Computed values

BaZr<sub>x</sub>Sn<sub>1−x</sub>O<sub>3</sub> (x = 0.905) (space group Pm-3m, No. 221), random solid solution
functional: DFT-r2SCAN
mean nearest neighbour distances (Zr–O): 2.10 Å
mean nearest neighbour distances (Sn–O): 2.08 Å

YMo<sub>x</sub>Mn<sub>1−x</sub>B<sub>4</sub> (x = 0.5) (space group Pbam, No. 55), random solid solution
functional: DFT-r2SCAN
mean nearest neighbour distances (Mo–Mo): 2.48 Å
mean nearest neighbour distances (Mo–Mn): 2.51 Å
mean nearest neighbour distances (Mo–B): 2.35 Å
mean nearest neighbour distances (Mn–Mn): 2.57 Å
mean nearest neighbour distances (Mn–B): 2.31 Å

Pb<sub>x</sub>Sn<sub>1−x</sub>Te (x = 0.257) (space group Fm-3m, No. 225), random solid solution
functional: r2SCAN+rVV10
mean nearest neighbour distances (Pb–Te): 3.23 Å
mean nearest neighbour distances (Sn–Te): 3.18 Å

Fe<sub>x</sub>Pb<sub>1−x</sub>Pt<sub>3</sub> (x = 0.25) (space group Pm-3m, No. 221), random solid solution
functional: DFT-r2SCAN
mean nearest neighbour distances (Fe–Pt): 2.78 Å
mean nearest neighbour distances (Pb–Pt): 2.89 Å